First-principles data

Q: What does r2SCAN+rVV10 give for MgZrS3 in R-3, rhombohedral?
A: The bulk modulus is 80 GPa.

Task: estimate the r2SCAN+rVV10 result for Cs2Bi6O3S6Cl2 in C2/m, monoclinic.
Answer: bulk modulus 45 GPa

Task: estimate the r²SCAN result for Hf4Zr2SiN8 in I4/mmm, tetragonal.
Answer: bulk modulus 255 GPa

Task: estimate the r²SCAN result for NbGaAl2 in I4/mmm, tetragonal.
Answer: bulk modulus 138 GPa

Q: What does r²SCAN give for NaTaN2 in Pna21, orthorhombic?
A: The bulk modulus is 70 GPa.

Task: estimate the r2SCAN+rVV10 result for Sc2InO in Cmcm, orthorhombic.
Answer: bulk modulus 102 GPa

Task: estimate the r²SCAN result for LaFeSi2 in Cmcm.
Answer: bulk modulus 96 GPa

Task: estimate the r²SCAN result for Ti4Au6N3 in R-3m.
Answer: bulk modulus 183 GPa